Computed values

[strained cells' levels (r2SCAN, without spin-orbit coupling)] Cu3TaTe2Se2 [Cmm2]: holes' deformation potential = 1.1 eV
[strained cells' levels (r2SCAN, without spin-orbit coupling)] CdInAsS [R3m]: holes' deformation potential = 2.8 eV